Calculated properties

| Crystal | Space group | Method | Remark | Result |
|---|---|---|---|---|
| Rh2Co4Pt | R3m | PET-OMat-S (machine-learned potential) | - | polycrystalline shear modulus in the Voigt-Reuss-Hill approximation 102.3 GPa; modulus of elasticity (Hill average) 263.3 GPa; elastic stiffness constant C11 380.8 GPa; elastic stiffness constant C12 136.8 GPa; elastic stiffness constant C13 111.1 GPa; elastic stiffness constant C33 372.5 GPa |
| In5Ga3Te2Se6 | Cm | rVV10 | - | polycrystalline shear modulus in the Voigt-Reuss-Hill approximation 13.51 GPa; modulus of elasticity (Hill average) 34.72 GPa; isotropic Poisson ratio (VRH) 0.285 |
| AgGa4Al3 | C2/m | SevenNet-0 (machine-learned potential) | doubtful: it relaxed to a cell whose proportions differ from the given one's by over 8% | polycrystalline shear modulus in the Voigt-Reuss-Hill approximation 5.15 GPa; modulus of elasticity (Hill average) 15.00 GPa; isotropic Poisson ratio (VRH) 0.455; polycrystalline longitudinal sound velocity 3.438 km/s; transverse acoustic velocity v_T in polycrystalline form 0.985 km/s; Debye temperature from elastic constants 127.0 K |
| YIrBi | P-62m | PET-OMat-S (machine-learned potential) | - | polycrystalline shear modulus in the Voigt-Reuss-Hill approximation 44.90 GPa; modulus of elasticity (Hill average) 118.1 GPa; elastic stiffness constant C11 178.1 GPa; elastic stiffness constant C12 78.17 GPa; elastic stiffness constant C13 80.99 GPa; elastic stiffness constant C33 133.0 GPa |
| Y3Au2Ga | P4/mmm | PET-OMat-S (machine-learned potential) | - | polycrystalline shear modulus in the Voigt-Reuss-Hill approximation 30.34 GPa; modulus of elasticity (Hill average) 80.12 GPa; elastic stiffness constant C11 101.5 GPa; elastic stiffness constant C12 64.02 GPa; elastic stiffness constant C13 56.92 GPa; elastic stiffness constant C33 109.6 GPa |
| NbCo2Ni | R-3m | SevenNet-l3i5 (machine-learned potential) | - | polycrystalline shear modulus in the Voigt-Reuss-Hill approximation 54.13 GPa; modulus of elasticity (Hill average) 149.4 GPa; elastic stiffness constant C11 292.2 GPa; elastic stiffness constant C12 187.6 GPa; elastic stiffness constant C13 156.3 GPa; elastic stiffness constant C33 293.1 GPa |
| antiperovskite Sr3SnO | - | DFT (PBEsol) | - | polycrystalline shear modulus in the Voigt-Reuss-Hill approximation 38.84 GPa; modulus of elasticity (Hill average) 92.06 GPa; elastic stiffness constant C11 96.47 GPa; elastic stiffness constant C12 24.82 GPa; elastic stiffness constant C44 41.00 GPa; isotropic Poisson ratio (VRH) 0.185 |
| Cd2Hg8SeS3Te6 | Pm | PET-MAD-S 1.6 (machine-learned potential) | - | polycrystalline shear modulus in the Voigt-Reuss-Hill approximation 12.76 GPa; modulus of elasticity (Hill average) 34.72 GPa; highest zone-center phonon frequency of the computed cell 254.6 cm⁻¹; enthalpy of mixing ΔH_mix from the R3m end members CdHg4Se2Te3 and CdHg4S2Te3 -0.114 meV per atom; isotropic Poisson ratio (VRH) 0.360; polycrystalline longitudinal sound velocity 2.848 km/s |
| Y5Sc3As4P4 | C2/m | DFT (r2SCAN) | - | polycrystalline shear modulus in the Voigt-Reuss-Hill approximation 60.89 GPa; modulus of elasticity (Hill average) 148.6 GPa; enthalpy of mixing ΔH_mix from the R-3m end members Y5Sc3As8 and Y5Sc3P8 6.512 meV per atom; isotropic Poisson ratio (VRH) 0.220; polycrystalline longitudinal sound velocity 6.028 km/s; transverse acoustic velocity v_T in polycrystalline form 3.612 km/s |
| Y6Ru5Ag | Immm | PET-MAD-S 1.6 (machine-learned potential) | - | polycrystalline shear modulus in the Voigt-Reuss-Hill approximation 48.60 GPa; modulus of elasticity (Hill average) 126.3 GPa; isotropic Poisson ratio (VRH) 0.299; polycrystalline longitudinal sound velocity 4.621 km/s; transverse acoustic velocity v_T in polycrystalline form 2.474 km/s; Debye temperature from elastic constants 303.1 K |
| ordered MgS0.5Te0.5 | P3m1 | DFT (r2SCAN) | - | polycrystalline shear modulus in the Voigt-Reuss-Hill approximation 16.61 GPa; modulus of elasticity (Hill average) 44.47 GPa; elastic stiffness constant C11 69.94 GPa; elastic stiffness constant C12 36.17 GPa; elastic stiffness constant C13 31.25 GPa; elastic stiffness constant C33 75.01 GPa |
| La3Rh2In3 | P-62m | SevenNet-0 (machine-learned potential) | - | polycrystalline shear modulus in the Voigt-Reuss-Hill approximation 15.89 GPa; modulus of elasticity (Hill average) 44.07 GPa; elastic stiffness constant C11 93.49 GPa; elastic stiffness constant C12 61.42 GPa; elastic stiffness constant C13 54.04 GPa; elastic stiffness constant C33 71.15 GPa |